DFT (PBE) gives a (010) film of CoFe (about 10 Å thick ({110} on the underlying cubic axes)) a magnetic moment per atom of 2.26 μ_B/atom.
DFT (PBE) predicts that a (0001)-oriented rhombohedral CoTiO<sub>3</sub> surface (R-3) (4.7 Å film) has a magnetic moment per atom of 0.60 μ_B/atom.
DFT (PBEsol) gives a (100) thin film of LaFeSi (about 8 Å thick (on the ordered crystal's own axes), with Y for the outermost La) a magnetic moment per atom of 0.37 μ_B/atom.
LDA (VWN) gives tetragonal Mn<sub>2</sub>FeCoNi<sub>12</sub> (I4/mmm) a magnetic moment per atom of 1.10 μ_B/atom.
PW91 predicts that D019 Fe3Ge (P63/mmc) has a magnetic moment per atom of 1.54 μ_B/atom. In the lab, it shows a saturation moment per atom of 1.43 μB (Ni3Sn type).
DFT (r2SCAN) gives a (111) thin film of PtNi<sub>3</sub> (about 8 Å thick) a magnetic moment per atom of 0.75 μ_B/atom.
DFT (PBEsol) gives monoclinic Ni<sub>3</sub>Cl<sub>5</sub>Br (Cm) a magnetic moment per atom of 0.67 μ_B/atom.
DFT (PBEsol) predicts that a (11-20)-oriented rhombohedral Ti<sub>2</sub>Co<sub>3</sub>Al<sub>3</sub> surface (R3m) (6.9 Å film) has a magnetic moment per atom of 0.52 μ_B/atom.
hybrid DFT (HSE06) predicts that a nanosheet of CdI2-type CoO<sub>2</sub> (1 layer) has a magnetic moment per atom of 0.33 μ_B/atom.
DFT (r2SCAN) predicts that a (11-20)-oriented AlB2-type CrB<sub>2</sub> surface (5.9 Å film) has a magnetic moment per atom of 0.14 μ_B/atom.
DFT (PBEsol) predicts that a (100)-oriented orthorhombic MnCoF<sub>4</sub> surface (Cmmm) (10.1 Å film) (remark: not the ground state) has a magnetic moment per atom of 1.30 μ_B/atom.
DFT (PBE) gives a (110)-oriented orthorhombic Fe<sub>2</sub>PtPd surface (Pmmm) (8.7 Å film) a magnetic moment per atom of 1.67 μ_B/atom.
DFT (PBEsol) predicts that a (110) thin film of CoTi (about 12 Å thick, with Al for the outermost Ti) has a magnetic moment per atom of 0.04 μ_B/atom.
DFT (PBEsol) gives a (110) thin film of CoAl (about 10 Å thick, with Pt for the outermost Al) a magnetic moment per atom of 0.47 μ_B/atom.
DFT (LDA) predicts that rhombohedral Cr<sub>2</sub>Se<sub>2</sub>Te (R3m) has a magnetic moment per atom of 1.20 μ_B/atom.
DFT (PBE) predicts that a (101) thin film of BaMn<sub>2</sub>P<sub>2</sub> (about 7 Å thick, with Sb for the outermost P) has a magnetic moment per atom of 0.89 μ_B/atom.
vdW-DF-C09 predicts that a nanosheet of 1T-VTe<sub>2</sub> (P-3m1) (4 layers) has a magnetic moment per atom of 0.35 μ_B/atom.
DFT (PBEsol) predicts that a (10-10) thin film of PdCrSb<sub>2</sub> (about 7 Å thick, with Si for the outermost Sb) has a magnetic moment per atom of 0.79 μ_B/atom.
DFT (PBEsol) predicts that trigonal EuGaAl<sub>2</sub>As (P3m1) has a magnetic moment per atom of 1.38 μ_B/atom.
DFT (PBE) predicts that a (001) thin film of Fe<sub>2</sub>Co (about 12 Å thick ({110} on the underlying cubic axes), with Mo for the outermost Fe) has a magnetic moment per atom of 1.36 μ_B/atom.
vdW-DF-cx predicts that a (0001)-oriented trigonal VAlBi surface (P3<sub>1</sub>12) (12.1 Å film) (remark: doubtful) has a magnetic moment per atom of 0.16 μ_B/atom.
DFT (LDA) predicts that a (11-20)-oriented rhombohedral PdNi surface (R-3m) (8.1 Å film) has a magnetic moment per atom of 0.53 μ_B/atom.
DFT (PBE) predicts that a (11-20)-oriented NiAs-type CrSb surface (P6<sub>3</sub>/mmc) (8.0 Å film) has a magnetic moment per atom of 1.50 μ_B/atom.
DFT (PBEsol) predicts that a (100)-oriented tetragonal K<sub>4</sub>IrO<sub>4</sub> surface (I4/m) (11.7 Å film) has a magnetic moment per atom of 0.33 μ_B/atom.
DFT (LDA) gives a (110)-oriented tetragonal Mn<sub>2</sub>ZnAl surface (P4/mmm) (7.7 Å film) a magnetic moment per atom of 1.45 μ_B/atom.
DFT (PBE) gives a (100)-oriented tetragonal rutile VO<sub>2</sub> surface (11.3 Å film) a magnetic moment per atom of 0.33 μ_B/atom.
DFT (PBE) gives tetragonal BeFeNi<sub>2</sub> (P4/mmm) a magnetic moment per atom of 0.81 μ_B/atom.
WC predicts that tetragonal CoNiAl<sub>2</sub> (P4/mmm) has a magnetic moment per atom of 0.13 μ_B/atom.
DFT (r2SCAN) gives a (100) film of RuCoSi2 (about 9 Å thick, with Pt for the outermost Ru) a magnetic moment per atom of 0.24 μ_B/atom.
hybrid DFT (HSE06) gives Cs2MnH3F3 (Fmm2) a magnetic moment per atom of 0.33 μ_B/atom.
rVV10+U predicts that a (001) thin film of CoO (about 12 Å thick, with Mg for the outermost Co) has a magnetic moment per atom of 1.00 μ_B/atom.
DFT (PBE) gives HfVO4 (I-4m2) a magnetic moment per atom of 0.17 μ_B/atom.